clean InAs (110) facet, reaction Te (adatom) + As (top layer) → Te (top layer) + As (adatom) (incorporation of an adatom), 1.57 nm² surface cell / ωB97M-V//r²SCAN+rVV10 (remark: not checked against measurements) / E$_{incorp}$ (negative if energetically favourable): 0.14 eV
La$_2$Si$_2$O$_7$ with an amorphous structure, one triplet O2 molecule, lowest-energy solute site in one amorphous cell, centred 2.67 Å from the nearest atom of the solute-free host, minimum solute–host separation r(O–O) = 2.65 Å / PBE0-D3(BJ) on r²SCAN+rVV10 geometries (remark: not checked against measurements; a learned potential made the glass; the search can miss sites where the gas takes an electron or reacts) / solution energy E$_{sol}$ (gas-phase reference, negative = bound): 0.08 eV